First-principles data

CdI2-type zirconium ditelluride, scheme: MBD-FI, parts: layers; HSE06+MBD-FI (on r²SCAN+rVV10's structures); HSE06+MBD-FI exfoliation energy 22.71 meV Å⁻²
Al₂Si₄O₁₀(O₂) (P1̄), scheme: MBD-FI, parts: layers; HSE06+MBD-FI (on r²SCAN+rVV10's structures); HSE06+MBD-FI exfoliation energy 10.1 meV Å⁻²
Bi₃SbTe₆ (P2₁/m), scheme: MBD-FI, parts: layers; HSE06+MBD-FI (on r²SCAN+rVV10's structures); HSE06+MBD-FI exfoliation energy 34.8 meV Å⁻²
PbSnO₂ (Pmmn), scheme: MBD-FI, parts: layers; HSE06+MBD-FI (on r²SCAN+rVV10's structures); HSE06+MBD-FI exfoliation energy 21.6 meV Å⁻²
Si₂Se (Cmcm), scheme: MBD-FI, parts: layers; HSE06+MBD-FI; HSE06+MBD-FI exfoliation energy 12.6 meV Å⁻²
TaBSe (R-3m), scheme: MBD-FI, parts: layers; HSE06+MBD-FI (on r²SCAN+D4's structures); HSE06+MBD-FI exfoliation energy 22.6 meV Å⁻²
AsPO₄ (Pnma), scheme: MBD-FI, parts: layers; HSE06+MBD-FI (on r²SCAN+rVV10's structures); HSE06+MBD-FI exfoliation energy 47.1 meV Å⁻²
zirconium phosphite (P3̄m1), scheme: MBD-FI, parts: layers; HSE06+MBD-FI (on r²SCAN+D4's structures); HSE06+MBD-FI exfoliation energy 14.3 meV Å⁻²
CaSn2P2 (P63/mmc), scheme: MBD-FI, parts: layers; HSE06+MBD-FI (on r²SCAN+rVV10's structures, with its gain from restacking); HSE06+MBD-FI exfoliation energy 23.2 meV Å⁻²